## Ti2HF (P-4m2)
GGA-PBE results
density of states within about 0.2 eV of the Fermi energy: 0.538 states/eV per atom
average band velocity magnitude at E_F: 2.109 10⁵ m/s

## WReS4 (No. 187)
GGA-PBE results
density of states within about 0.2 eV of the Fermi energy: 0.492 states/eV per atom
near-E_F spin polarization: 25.38 %
max. atomic spin moment m_s: 0.496 μB

## FeCoPtNi (No. 47)
WC results
density of states within about 0.2 eV of the Fermi energy: 0.703 states/eV per atom
near-E_F spin polarization: -37.36 %
max. atomic spin moment m_s: 2.875 μB

## In2GaTe2Se (No. 71), uniaxial strain ε = +1.5% along [010]
GGA-PBEsol results
density of states within about 0.2 eV of the Fermi energy: 0.349 states/eV per atom
strain-induced change in total energy: 1.439 meV per atom
applied uniaxial stress (σ > 0 for tension): 1.075 GPa

## Ag3CdNiSe4 (P-43m), +1% uniaxial strain along [001]
GGA-PBE results
density of states within about 0.2 eV of the Fermi energy: 0.705 states/eV per atom
near-E_F spin polarization: 6.29 %
max. atomic spin moment m_s: 0.672 μB
strain-induced change in total energy: 0.116 meV per atom
applied uniaxial stress (σ > 0 for tension): 0.161 GPa

## WHfS3Se (No. 156)
GGA-PBEsol results
density of states within about 0.2 eV of the Fermi energy: 0.257 states/eV per atom

## Ag3Zn3Ga2 (Pmm2)
GGA-PBE results
density of states within about 0.2 eV of the Fermi energy: 0.231 states/eV per atom

## TaMoC2 (R-3m), at 3 GPa
GGA-PBE results
density of states within about 0.2 eV of the Fermi energy: 0.443 states/eV per atom
average band velocity magnitude at E_F: 5.694 10⁵ m/s

## MgZn (No. 187), -0.75% biaxial strain parallel to (0001)
GGA-PBEsol results
density of states within about 0.2 eV of the Fermi energy: 0.291 states/eV per atom
average band velocity magnitude at E_F: 10.92 10⁵ m/s
strain-induced change in total energy: 0.979 meV per atom
average in-plane normal stress (+ tensile, − compressive): -1.390 GPa

## MoTi2NbN4 (No. 10)
r²SCAN results
density of states within about 0.2 eV of the Fermi energy: 0.434 states/eV per atom

## Fe2AgCo (No. 65), in the Fe2RhCo lattice
GGA-PBEsol results
density of states within about 0.2 eV of the Fermi energy: 0.700 states/eV per atom
near-E_F spin polarization: -53.33 %
max. atomic spin moment m_s: 2.629 μB

## Pd2AuAg (No. 225), in the Pd2AuIn lattice
vdW-DF-cx results
remark: doubtful
density of states within about 0.2 eV of the Fermi energy: 0.493 states/eV per atom
average band velocity magnitude at E_F: 3.230 10⁵ m/s